Calculated properties

| Formula | Symmetry | Theory | Remark | Result | measured |
|---|---|---|---|---|---|
| rhombohedral perovskite LaAlO3 | - | DFT (r2SCAN) | - | density 6.51 g/cm³; energy above competing phases -69 meV/atom; cohesive energy 6.83 eV/atom | density 6.51 g/cm³ (pseudocubic perovskite, single crystal, 298 K) |
| AgInSi2As4 | I-4 | DD-RSH-CAM with spin-orbit coupling | - | calculated band gap 0.9 eV | - |
| Ni-Rh-Pt compound Ni3RhPt2 | C2/m | DFT (r2SCAN) | - | volume 13 Å³ per atom | - |
| Ge10Se17F6 | C2 | r2SCAN+rVV10 | - | formation energy -0.8 eV per atom | - |
| Ni-Pt-Be compound NiPtBe2 | Fm-3m | DFT (r2SCAN) | - | net magnetic moment 0.0 μB per atom | - |
| CaGa2O(BO3)2 | R-3c | DFT (r2SCAN) | - | shear modulus 31 GPa; Young's modulus 85 GPa | - |
| BeZnAsI | Pna21 | r2SCAN+rVV10 | - | density 4.86 g/cm³; energy above competing phases 47 meV/atom; cohesive energy 2.85 eV/atom | - |
| C11b WSi2 | - | MS2 | - | formation energy -0.2 eV per atom | formation enthalpy -92 kJ/mol (MoSi2-type, C11b, 298 K) |
| K8OSe3 | I4/mmm | TDDFT on the F centre (PBE0, in an embedded cluster) | - | mean energy of the F centre's absorption band by TDDFT 2.03 eV; photon energy of the lowest part of the F centre's band by TDDFT 1.82 eV; splitting of the F centre's band by TDDFT 0.63 eV | - |
| Al23Ge6RuO48 | Pm | DFT (r2SCAN) | the magnetic order is undecided | net magnetic moment 0.1 μB per atom | - |
| titanium molybdenum indium carbide TiMo2In2C2 | P63/mmc | DFT (r2SCAN) | - | shear modulus 84 GPa; Young's modulus 216 GPa | - |
| Ni3Pt7Si | Cmcm | DFT (r2SCAN) | the magnetic order is undecided | net magnetic moment 0.0 μB per atom | - |